DFT results

Formula; Case; Functional; q_Bader of the reacting Cu atom at the transition state [e]; q_Bader of the reacting C atom at the transition state [e]; q_Bader of the reacting H atom at the transition state [e]
clean copper (111) surface; "reaction RuCp2 → C10H9Ru* + H* (by C-H scission; RuCp2 = bis(cyclopentadienyl)ruthenium), 0.88 nm² cell"; r2SCAN+rVV10; 0.15; -0.22; -0.01